Relaxed structures from a DFT study of these cases:
- bulk polar (Pca21) Hf0.5Zr0.5O2; ordered alloy, stress-free
- bulk fcc Ir; stress-free
- a shorted capacitor of polar (Pca21) Hf0.5Zr0.5O2 (111) between Ir(111) electrodes; 6 cation planes thick, ordered alloy, fcc Ir strained to fit the film, abrupt single-domain model

They can include metastable forms, forms that only their symmetry keeps from distorting, and reference structures, such as a clean host or a free molecule. Many lattices were held, and may come from another functional. Learned potentials proposed many of the starting structures, and made any amorphous part.

A periodic stack of film and electrode (12 Hf, 35 Ir, 2 N, 46 O and 12 Zr atoms), relaxed in r2SCAN+rVV10 with its third lattice vector free:
107
Lattice="-3.4862 6.227 0 -7.2698 0 0 0.8226 -3.3422 29.1574" pbc="T T T"
Hf -8.974 3.236 0.16
O -3.45 2.01 0.506
O -9.076 5.328 0.902
O -7 3.062 0.975
O -0.666 0.413 1.64
O -4.612 3.745 1.915
O -3.36 -0.013 2.05
O -1.889 3.212 2.286
Hf -3.561 2.025 2.715
O -5.492 1.165 2.758
Zr -7.291 2.101 2.831
Zr -8.683 5.265 2.952
Hf -5.178 5.354 3.032
O -6.945 4.115 3.497
O -1.765 1.203 3.776
O -3.244 5.12 3.854
O -4.109 2.527 4.618
O -4.615 -0.39 4.948
O -6.847 2.12 5.049
O -5.367 5.333 5.183
O -8.979 3.296 5.668
Hf -7.026 4.143 5.691
Zr -3.515 4.222 5.786
Zr -1.421 1.167 5.875
Hf -5.175 1.252 5.983
O -6.967 0.005 6.429
O -5.235 3.342 6.735
O -3.229 1.011 6.815
O -7.591 4.633 7.593
O -8.101 1.738 7.882
O -3.054 4.239 7.995
O -5.367 1.224 8.125
O -1.707 -0.815 8.621
Hf -7.035 0.043 8.638
Zr -3.517 0.107 8.742
Zr -4.899 3.289 8.826
Hf -8.659 3.37 8.939
O -3.183 2.122 9.386
O -5.241 -0.762 9.703
O -6.707 3.131 9.771
O -7.607 0.551 10.525
O -4.311 3.854 10.822
O -3.054 0.123 10.937
O -8.847 3.343 11.076
O -5.188 1.302 11.591
Hf -3.253 2.158 11.574
Zr -6.998 2.237 11.683
Zr -4.881 -0.831 11.796
Hf -1.388 -0.75 11.888
O -6.648 4.242 12.364
O -1.487 1.352 12.633
O -6.697 -0.935 12.682
O -3.869 2.715 13.46
O -4.193 -0.194 13.812
O -6.539 2.255 13.89
O -1.56 -0.772 14.031
O -8.646 3.48 14.369
Hf -6.759 4.308 14.627
Zr -3.222 4.325 14.632
Zr -8.286 1.286 14.67
Hf -4.866 1.398 14.802
O -6.583 0.083 15.166
N -2.891 1.665 15.941
N -5.024 3.537 15.909
Ir -1.977 -1.196 17.303
Ir -6.584 -0.261 17.306
Ir -3.994 0.543 17.289
Ir -6.106 2.371 17.265
Ir -3.358 3.264 17.25
Ir -8.057 4.188 17.296
Ir -8.642 1.479 17.354
Ir -0.385 -1.474 19.509
Ir -5.061 -0.56 19.5
Ir -7.111 1.207 19.496
Ir -9.15 2.987 19.546
Ir -2.424 0.278 19.565
Ir -4.495 2.082 19.554
Ir -6.538 3.876 19.564
Ir -6.155 -1.773 21.743
Ir -3.52 -0.858 21.737
Ir -7.573 2.681 21.735
Ir -4.968 3.585 21.727
Ir -0.906 0.025 21.774
Ir -5.541 0.901 21.752
Ir -2.944 1.807 21.765
Ir -4.572 -2.034 23.89
Ir -1.948 -1.141 24.013
Ir -6.627 -0.268 23.965
Ir -3.989 0.625 23.974
Ir -8.651 1.511 23.962
Ir -6.037 2.403 23.967
Ir -3.437 3.295 23.974
Ir -3.054 -2.336 26.121
Ir -5.031 -0.564 26.108
Ir -7.092 1.235 26.106
Ir -9.112 3.04 26.076
Ir -0.399 -1.469 26.18
Ir -2.47 0.351 26.211
Ir -4.506 2.109 26.193
O -7.084 1.145 28.086
O -0.266 -1.694 28.236
O -2.51 0.804 28.329
O -4.84 -2.155 28.692
O -4.688 1.998 28.665
Hf -2.734 2.847 28.914
Zr -4.38 -0.168 29.067
Zr -6.58 2.887 29.064

A periodic stack of film and electrode (12 Hf, 35 Ir, 2 N, 46 O and 12 Zr atoms), relaxed in r2SCAN+rVV10 with its third lattice vector free:
107
Lattice="-3.4862 6.227 0 -7.2698 0 0 1.1234 -0.7899 29.1783" pbc="T T T"
Hf -8.921 3.272 0.091
O -3.37 2.005 0.515
O -7.006 2.93 0.837
O -8.84 5.379 0.86
O -0.562 0.421 1.712
O -4.657 3.675 2.036
O -3.305 0.084 2.177
O -1.849 3.252 2.222
O -5.463 1.193 2.759
Hf -3.505 2.08 2.8
Zr -7.249 2.153 2.878
Zr -8.652 5.319 2.986
Hf -5.142 5.377 3.064
O -6.941 4.15 3.485
O -1.672 1.263 3.811
O -3.201 5.101 3.869
O -4.048 2.524 4.682
O -8.074 5.867 4.967
O -6.788 2.167 5.067
O -5.334 5.356 5.184
O -8.938 3.328 5.693
Hf -6.997 4.182 5.734
Zr -3.481 4.251 5.841
Zr -1.385 1.208 5.925
Hf -5.14 1.279 6.043
O -6.933 0.038 6.449
O -3.19 1.025 6.843
O -5.202 3.373 6.765
O -7.559 4.665 7.618
O -8.049 1.781 7.901
O -3.013 4.269 8.009
O -5.33 1.25 8.164
O -5.156 5.455 8.606
Hf -7.004 0.069 8.685
Zr -3.485 0.132 8.799
Zr -4.87 3.332 8.88
Hf -8.624 3.402 8.983
O -3.136 2.15 9.406
O -8.708 5.484 9.728
O -6.677 3.171 9.804
O -0.322 0.58 10.559
O -4.23 3.947 10.799
O -3.015 0.124 10.956
O -8.803 3.376 11.123
O -5.158 1.335 11.569
Hf -3.213 2.184 11.597
Zr -6.991 2.237 11.735
Zr -8.341 5.424 11.836
Hf -4.824 5.505 11.973
O -6.568 4.255 12.395
O -1.487 1.374 12.688
O -2.872 5.392 12.777
O -3.908 2.863 13.351
O -4.118 -0.147 13.743
O -6.581 2.228 13.877
O -4.988 5.534 14.148
O -8.601 3.579 14.383
Hf -6.719 4.321 14.577
Hf -4.857 1.422 14.733
Zr -3.198 4.307 14.734
Zr -1.031 1.323 14.794
O -6.442 0.174 15.325
O -2.951 1.762 15.427
O -5.038 3.42 15.482
Ir -5.866 0.595 17.365
Ir -7.304 5.052 17.422
Ir -1.18 -0.258 17.523
Ir -3.172 1.526 17.462
Ir -7.874 2.428 17.473
Ir -5.247 3.329 17.506
Ir -2.62 4.201 17.534
Ir -4.29 0.344 19.601
Ir -6.311 2.098 19.619
Ir -1.663 1.236 19.672
Ir -3.705 2.998 19.662
Ir -8.343 3.916 19.706
Ir -5.761 4.778 19.667
Ir -3.122 5.672 19.715
Ir -2.747 0.057 21.907
Ir -0.105 0.957 21.883
Ir -4.776 1.837 21.861
Ir -2.151 2.703 21.88
Ir -6.802 3.614 21.894
Ir -4.191 4.518 21.866
Ir -8.839 5.391 21.89
Ir -1.203 -0.25 24.092
Ir -5.825 0.672 24.092
Ir -3.195 1.547 24.132
Ir -7.87 2.437 24.069
Ir -5.245 3.3 24.075
Ir -2.629 4.237 24.096
Ir -7.293 5.119 24.092
Ir -3.659 3.047 26.246
Ir 0.379 -0.527 26.299
Ir -4.26 0.409 26.326
Ir -8.362 3.958 26.303
Ir -5.723 4.807 26.296
Ir -1.669 1.218 26.371
Ir -6.282 2.163 26.429
N -0.083 0.871 27.75
N -6.824 3.733 27.654
O -4.445 0.405 28.489
O -2.222 3.507 28.802
Hf -6.143 -0.77 29.031
O -4.398 4.538 29.141
Zr -2.643 -0.723 29.151
Zr -4 2.447 29.157
